DFT results

[ωB97X-D3(BJ)] the product complex of the gas-phase ligand exchange AlH(CH3)2 + Zn(C2H5)2 → AlH(C2H5)(CH3) + Zn(C2H5)(CH3), singlet: aluminum–carbon distance for the bond that the reaction cleaves = 2.09 Å, Al-C MBO (bond broken on reaction) = 0.71, zinc–carbon distance for the bond that the reaction cleaves = 3.56 Å, Zn-C MBO (bond broken on reaction) = 0.00, d(Al–C) for the bond formed by the reaction = 1.96 Å, MBO(Al–C) for the bond formed during the reaction = 1.02
[HSE06-D3(BJ)//r2SCAN+rVV10 with a CCSD(T) cluster correction] α-cristobalite SiO2 cut along the (101) plane and hydroxylated to 4.9 Q³ Si–OH groups per nm², etch step (*O)3Si(OCH3) + H2O(g) → (*O)3Si(OH) + CH3OH(g) (H2O replacing OCH3), lateral cell size: 1.63 nm² (remark: not checked against measurements): binding energy of the reactant to the surface (negative if bound) = -0.68 eV, net energy change from isolated reactants to isolated products = 0.15 eV, reaction energy from separated reactants to adsorbed products = -0.50 eV, desorption energy E_des of the volatile product = 0.65 eV